{"formula": "wurtzite GaN", "sg": "P63mc", "case": "F on N's site next to Ge on Ga's site, charge +1, atom: F with 3 Ga at 2.01 to 2.05 Å and 2 N at 2.60 Å, part of the defect", "xc": "r2SCAN ΔSCF", "remark": "such values missed their lab check, which had only other elements", "core-level F 1s binding-energy shift (relative to F on N's site at charge +2) [eV]": -1.12, "initial-state part of the F 1s shift (relative to F on N's site at charge +2) [eV]": -1.25, "final-state (screening) part of the F 1s shift (relative to F on N's site at charge +2) [eV]": 0.13}